Within r2SCAN+U+rVV10 shifted to the HSE06 gap, Na2TlMnCl6 (space group R3) is found to have an index of refraction at 589 nm for light polarized perpendicular to the c-axis of 2.06 and a refractive index n in the crystallographic c direction at λ = 589 nm of 2.11. B2 Li1 O6 Sb1 (space group P21/c) was studied in r2SCAN shifted to the HSE06 gap, where its index of refraction along b at a wavelength of 589 nm equals 1.71, its RI at 589 nm (vibration direction 13° from a) equals 1.76 and its refractive index at 589 nm at 15° to the c axis equals 1.78. Fr2 S1 Se2 V1 (space group C2/m) was studied in r2SCAN+rVV10 shifted to the HSE06 gap, where its index of refraction along b at a wavelength of 589 nm equals 2.05, its RI at 589 nm (vibration direction 11° from a) equals 2.36 and its refractive index at 589 nm at 48° to the c axis equals 2.50. Mn1 Ni3 O12 Y4 (space group P-1) was studied in r2SCAN+U shifted to the HSE06 gap, where its real part of the refractive index at 589 nm with the electric field 40° off the b axis equals 1.55, its refractive index n in the crystallographic c direction at λ = 589 nm equals 2.52 and its RI at 589 nm (vibration direction 41° from a) equals 3.04. La3 O3 Se1 (space group R-3) was studied in r2SCAN shifted to the HSE06 gap, where its index of refraction at 589 nm for light polarized perpendicular to the c-axis equals 1.98 and its refractive index n in the crystallographic c direction at λ = 589 nm equals 1.81. Within r2SCAN shifted to the HSE06 gap, AgPtAsS2 (space group Cmc21) is found to have a na(589 nm) of 3.44, an index of refraction along b at a wavelength of 589 nm of 4.10 and a refractive index n in the crystallographic c direction at λ = 589 nm of 3.55. Within r2SCAN+rVV10 shifted to the HSE06 gap, Ac1 Rb2 Te4 U1 (space group P2/m) is found to have an index of refraction along b at a wavelength of 589 nm of 2.21, a refractive index at 589 nm approximately along c* of 2.31 and a RI at 589 nm (vibration direction 3° from a) of 2.36. Ba2CrO5 (space group I4mm) was studied in r2SCAN shifted to the HSE06 gap, where its index of refraction at 589 nm for light polarized perpendicular to the c-axis equals 2.29 and its refractive index n in the crystallographic c direction at λ = 589 nm equals 2.08. Within r2SCAN shifted to the HSE06 gap, Cs1 Cu1 In1 O18 P6 (space group P-1) is found to have a refractive index at 589 nm nearly normal to the ac plane of 1.51, a refractive index at 589 nm at 36° to the c axis of 1.52 and a RI at 589 nm (vibration direction 22° from a) of 1.55. Cu1 Rh1 S2 (space group R-3m) was studied in r2SCAN shifted to the HSE06 gap, where its index of refraction at 589 nm for light polarized perpendicular to the c-axis equals 3.75 and its refractive index n in the crystallographic c direction at λ = 589 nm equals 4.09. Cs4 Mo3 O20 U3 (space group P1) was studied in r2SCAN shifted to the HSE06 gap, where its refractive index at 589 nm at 20° to the c axis equals 1.88, its real part of the refractive index at 589 nm with the electric field 23° off the b axis equals 1.89 and its RI at 589 nm (vibration direction 25° from a) equals 1.92. KCrMo2O8 (space group P-3m1) was studied in r2SCAN+U shifted to the HSE06 gap, where its index of refraction at 589 nm for light polarized perpendicular to the c-axis equals 1.98 and its refractive index n in the crystallographic c direction at λ = 589 nm equals 1.97. Within r2SCAN shifted to the HSE06 gap, RbVO(SO4)2 (space group P212121) is found to have a na(589 nm) of 1.93, an index of refraction along b at a wavelength of 589 nm of 1.79 and a refractive index n in the crystallographic c direction at λ = 589 nm of 1.84. Within r2SCAN+rVV10 shifted to the HSE06 gap, Mn1 Na2 Se4 Sn1 (space group I-4) is found to have an index of refraction at 589 nm for light polarized perpendicular to the c-axis of 2.54 and a refractive index n in the crystallographic c direction at λ = 589 nm of 2.49. C18H14OS2 (space group P-1) was studied in r2SCAN+rVV10 shifted to the HSE06 gap, where its refractive index at 589 nm at 39° to the c axis equals 1.72, its real part of the refractive index at 589 nm with the electric field 50° off the b axis equals 2.06 and its RI at 589 nm (vibration direction 22° from a) equals 2.29. Cs4 I13 Os1 Pr6 (space group C2/m) was studied in r2SCAN+rVV10 shifted to the HSE06 gap, where its index of refraction along b at a wavelength of 589 nm equals 2.43, its RI at 589 nm (vibration direction 6° from a) equals 2.43 and its refractive index at 589 nm approximately along c* equals 2.54. Ag1 Cr1 S4 Ti1 (space group P2) was studied in r2SCAN shifted to the HSE06 gap, where its n(589 nm) nearly ⊥ bc equals 3.49, its refractive index at 589 nm at 10° to the c axis equals 3.89 and its index of refraction along b at a wavelength of 589 nm equals 4.37. C14H14N2O5 (space group P-1) was studied in r2SCAN+rVV10 shifted to the HSE06 gap, where its real part of the refractive index at 589 nm with the electric field 41° off the b axis equals 1.50, its real part of the refractive index at 589 nm with the electric field 49° off the b axis equals 1.91 and its RI at 589 nm (vibration direction 47° from a) equals 2.05. BaBi2F12 (space group P-1) was studied in r2SCAN+rVV10 shifted to the HSE06 gap, where its real part of the refractive index at 589 nm with the electric field 45° off the b axis equals 1.63, its RI at 589 nm (vibration direction 19° from a) equals 1.64 and its refractive index at 589 nm at 29° to the c axis equals 1.66. C13H11N3O3 (space group Pc) was studied in r2SCAN+rVV10 shifted to the HSE06 gap, where its refractive index at 589 nm at 30° to the c axis equals 1.83, its index of refraction along b at a wavelength of 589 nm equals 2.88 and its RI at 589 nm (vibration direction 30° from a) equals 4.45. PbBi2Nb2O9 (space group I4/mmm) was studied in r2SCAN shifted to the HSE06 gap, where its index of refraction at 589 nm for light polarized perpendicular to the c-axis equals 2.56 and its refractive index n in the crystallographic c direction at λ = 589 nm equals 2.48. Within r2SCAN+U shifted to the HSE06 gap, Mo1 O5 V1 (space group Cm) is found to have a n(589 nm) nearly ⊥ bc of 2.47, an index of refraction along b at a wavelength of 589 nm of 2.61 and a refractive index at 589 nm at 3° to the c axis of 3.09. Within r2SCAN shifted to the HSE06 gap+SOC, Cd1 Cs1 Pb1 Rb1 (space group P21/m) is found to have an index of refraction along b at a wavelength of 589 nm of 3.43, a RI at 589 nm (vibration direction 47° from a) of 3.70 and a refractive index at 589 nm at 30° to the c axis of 2.47. Within r2SCAN+rVV10 shifted to the HSE06 gap, Ge1 I8 In2 (space group C2/m) is found to have an index of refraction along b at a wavelength of 589 nm of 2.37, a refractive index at 589 nm at 31° to the c axis of 2.48 and a RI at 589 nm (vibration direction 30° from a) of 2.52.